DFT results

Formula  Space group  System  Functional  Remark  Result
MgO  Fm-3m  Tc on Mg's site, net spin 2 μB at charge +1 and 1 μB at charge 0  HSE06  such values missed their lab check  E_rel (q = +1, from the q = 0 geometry) 1.19 eV; HR factor, q = +1, starting at the q = 0 geometry 15; ħΩ (charge +1, +1/0 configuration coordinate) 77 meV; E_rel (q = 0, from the q = +1 geometry) 1.21 eV; HR factor, q = 0, starting at the q = +1 geometry 15; ħΩ (charge 0, +1/0 configuration coordinate) 76 meV
rhombohedral LaAlO₃  R3̄c  v_La-Si_Al associate, defect charge of -2  r2SCAN  -  avg. Bader charge (3 O sites, 1.7 Å from defect center) -1.56 e; avg. Bader charge (6 O sites, 3.1 Å from defect center) -1.56 e; avg. Bader charge (3 O sites, 3.3 Å from defect center) -1.55 e; avg. Bader charge (2 La sites, 4.1 Å from defect center) 2.14 e; avg. Bader charge (3 O sites, 4.2 Å from defect center) -1.55 e
Al(CH₃)F₂ on aluminum-terminated D0₂₃-structured ZrAl₃(110)  -  -  rev-vdW-DF2  this method missed its lab check on binding energies  free energy of adsorption with harmonic vibrational contributions at 200 °C and 10 Pa -0.65 eV; free energy of adsorption with harmonic vibrational contributions at 300 °C and 10 Pa -0.38 eV; free energy of adsorption with harmonic vibrational contributions at 400 °C and 10 Pa -0.12 eV
Rh(100) slab, initially bare, with I surface coverage of 7.0 atoms per square nanometre  -  removal of one surface atom as Rh(g), surface unit cell of 1.15 nm²  RPBE//r2SCAN+rVV10  not checked against measurements; an upper bound; r2SCAN+rVV10's magnetism here may be an artefact  removal energy of the most easily removed site found, with surface species providing any ligands 4.97 eV
hydroxylated α-cristobalite SiO₂(101) with 4.9 single silanols per nm²  -  reaction O-SiH3* + H2O2 → O-SiH2(OH)* + H2O (oxidant's insertion; following O-H* + SiH3(NiPr2) → O-SiH3* + HNiPr2; the grafted Si is bonded to one O of the surface), surface cell area 1.63 nm²  r2SCAN+rVV10  not checked against measurements  Ea from the adsorbed state 0.68 eV
amorphous InGaZnO₄ with a low mass density of 5.24 g cm⁻³  -  O atom (bonded to 1 Ga and 2 Zn; 2.79 Å from the defect) at an O vacancy (charge 0; the missing O was bonded to 2 Ga and 1 Zn; nearest metals Ga at 1.3 Å, Ga at 1.5 Å, Zn at 3.1 Å, Ga at 3.9 Å and In at 3.9 Å)  r2SCAN  not checked against measurements; a learned potential made the glass; with the core hole its sign may differ  ΔEB(O 1s, initial state) with respect to the pristine-film O average -0.76 eV; change in the atom's initial-state O 1s binding energy on introducing the defect 0.18 eV
bixbyite In₂O₃  -  point defect P_O, charge +2, spin 1/2, about C1 symmetry, nucleus: In with 5 O at 2.11 to 2.23 Å and 1 P at 2.74 Å, 2.74 Å from the atom with the most spin  r2SCAN on HSE06 geometries  this charge is never the stable one; the isotropic part lacks core polarization  ¹¹⁵In isotropic hyperfine constant -21.6 MHz; ¹¹⁵In dipolar hyperfine coupling T (A∥ = A_iso + 2T) 20.0 MHz
amorphous HfAl2O5  -  reaction Al-O + H2 → Al-H + H-O of one molecule with one Al-O bond, at one 1.82 Å bond picked as typical, with the attacked Al bonded to 5 O, and the leaving O to 3 Al at angles of 98° and 132° to the bond  r2SCAN+rVV10  barely checked against measurements; a learned potential made the glass; other bonds change too; probably about 0.2 eV too low, to judge by coupled cluster on molecules; the search is unsure in glasses with a metal; the attacked bond doesn't fully break  transition-state energy relative to the gas-phase molecule and pristine glass 2.58 eV; Ea (from the molecule's lowest state next to the bond) 1.44 eV
the aqueous cleavage of the Ti-N bond of Ti(OH)3-NH2 (a cluster model of the oxidised surface of a nitride of Ti) by HO2⁻ (keeping its O-O bond)  -  3 further explicit waters, etchant at 1 mol/L, an alternative to the lowest path found, a path on which the metal first binds the new group  LC-ωPBE-D3(BJ)/SMD//B3LYP-D4  this method missed its lab check; the metal has fewer neighbors than in many solids, so may react far more easily than its film; the metal may hold too few waters; ωB97M-V's barriers on metals are below measured ones  Δ‡G at 25 °C (greatest increase from the reactants or any preceding local minimum) 36.5 kJ mol⁻¹
wet-etch step in which aqueous OH⁻ breaks the Si-N bond of the SiCN cluster model SiF₃-N(CH₃)₂  -  1 M etchant, 3 more waters treated explicitly, associative channel  r2SCAN-D4/SMD//B3LYP-D4  this method missed its lab check  Gibbs energy of the third reaction intermediate (adduct) minus the summed Gibbs energies of the individual reactants at 25 °C -78.9 kJ mol⁻¹; Gibbs energy ΔG of the post-reactive complex relative to the reactants at infinite separation (25 °C) -119.3 kJ mol⁻¹
Si-site Mo at the symmetric tilt grain boundary with (114) boundary plane and [11̄0] tilt axis in C11b WSi₂  -  solute coverage of one atom per 0.82 nm²  RPBE  not checked against measurements; the fracture surfaces are metastable  effect of solute on work of separation, per solute atom, Rice-Wang (positive = cohesion-enhancing, negative = embrittling), without solute rearrangement to other surface sites 0.75 eV
intermediate in the aqueous cleavage of the Ge-Ge bond of GeH2(GeH3)-GeH3 (a cluster model of germanium) by OH⁻  -  4 further explicit waters, etchant at 1 mol/L, direct path with no adduct; at this point: with the bond broken and a new group on the center  B3LYP-D4/C-PCM  -  interatomic distance r(Ge-Ge) for the bond to the departing group 4.449 Å; internuclear separation R(Ge–O) of the new bond 1.840 Å; ∠(new bond, bond to LG) 43 degrees